DFT results

At the transition-state theory on RPBE//r2SCAN+rVV10 level, the reaction OH* + NH3 → NH2* + H2O (surface group's replacement) on OH-terminated α-cristobalite SiO2(101) with 4.9 OH nm⁻² as single silanols (1.63 nm² supercell) (remark: not checked against measurements; a higher saddle may lie on the way) shows a lg(r/s⁻¹) per vacant site for reaction from the gas phase at 100 °C and 1 Torr of -21.5, a lg(r/s⁻¹) per vacant site for reaction from the gas phase at 200 °C and 1 Torr of -16.7, a lg(r/s⁻¹) per vacant site for reaction from the gas phase at 300 °C and 1 Torr of -13.5, a lg(r/s⁻¹) per vacant site for reaction from the gas phase at 400 °C and 1 Torr of -11.3, a log10(kf/s⁻¹) at 100 °C starting from the adsorbed pre-reaction complex of -16.5 and a log10(kf/s⁻¹) at 200 °C starting from the adsorbed pre-reaction complex of -10.7.
According to transition-state theory on RPBE//r2SCAN+rVV10, the etch step Cl2(g) → Cl (on a further Si) + Cl (on a further Si), with the surface's Si-Si and Si-Si parted, and Si-F formed (the first reaction of Cl2 near the Si-Si back bond of (*Si)SiF3; once the site has reacted with 2 F2) on Si(111), with one F on each top Si atom (1.15 nm² cell) (remark: r2SCAN+rVV10 missed its lab check on barriers; an adsorbed atom starts beneath the surface; another bond may react more easily) has a log10 of the rate of passage through the TS in s⁻¹ per free site from the gas-phase reactant at 1 Torr and 25 °C of -30.4, a log10 of the rate of passage through the TS in s⁻¹ per free site from the gas-phase reactant at 1 Torr and 250 °C of -16.4 and a log10 of the rate of passage through the TS in s⁻¹ per free site from the gas-phase reactant at 1 Torr and 600 °C of -8.9.
According to transition-state theory on HSE06-D3(BJ)//r2SCAN+rVV10, the etch step (*Ge)2(*GeH)Ge(NH2) + HF(g) → (*Ge)2GeF(NH2) + *GeH2 (HF breaking the Ge-Ge dimer bond) on Ge(100)-(2×1), with one H on each dimer atom (1.28 nm² cell) (remark: r2SCAN+rVV10 missed its lab check on barriers; a higher saddle may lie on the way) has a log10 of the rate of passage through the TS in s⁻¹ per free site from the gas-phase reactant at 1 Torr and 250 °C of -5.3, a log10 of the rate of passage through the TS in s⁻¹ per free site from the gas-phase reactant at 1 Torr and 600 °C of -1.8, a log₁₀[k(25 °C)/s⁻¹] for reaction from the adsorbed complex of -12.9, a log₁₀[k(250 °C)/s⁻¹] for reaction from the adsorbed complex of -1.6 and a log₁₀[k(600 °C)/s⁻¹] for reaction from the adsorbed complex of 4.5.